{"formula": "CrNiAs", "sg": "No. 189", "xc": "DFT (r2SCAN)", "colour CIELAB (L*)": 74, "colour CIELAB (a*)": 1, "colour CIELAB (b*)": 6, "colour CIELAB (C*)": 6}
{"formula": "Mg2PdSn", "sg": "No. 123", "xc": "DFT (r2SCAN)", "colour CIELAB (L*)": 93, "colour CIELAB (a*)": -3, "colour CIELAB (b*)": 15, "colour CIELAB (C*)": 15}
{"formula": "Mg6Ni16As7", "sg": "No. 225", "xc": "DFT (r2SCAN)", "colour CIELAB (L*)": 76, "colour CIELAB (a*)": 0.00, "colour CIELAB (b*)": 0.00, "colour CIELAB (C*)": 0.00}
{"formula": "Zr4ZnAl", "sg": "No. 97", "xc": "DFT (r2SCAN)", "colour CIELAB (L*)": 83, "colour CIELAB (a*)": -4, "colour CIELAB (b*)": 2, "colour CIELAB (C*)": 4}
{"formula": "ScPt2Si", "sg": "No. 63", "xc": "DFT (r2SCAN)", "colour CIELAB (L*)": 76, "colour CIELAB (a*)": 0.00, "colour CIELAB (b*)": -3, "colour CIELAB (C*)": 3}
{"formula": "PdAu4Zn", "sg": "No. 12", "xc": "DFT (r2SCAN)", "colour CIELAB (L*)": 82, "colour CIELAB (a*)": 3, "colour CIELAB (b*)": 8, "colour CIELAB (C*)": 9}
{"formula": "MgSc4Se5", "sg": "No. 87", "xc": "DFT (r2SCAN)", "colour CIELAB (L*)": 56, "colour CIELAB (a*)": 35, "colour CIELAB (b*)": 38, "colour CIELAB (C*)": 52}
{"formula": "BaMg2In2", "sg": "No. 139", "xc": "DFT (r2SCAN)", "colour CIELAB (L*)": 80, "colour CIELAB (a*)": -1, "colour CIELAB (b*)": 12, "colour CIELAB (C*)": 12}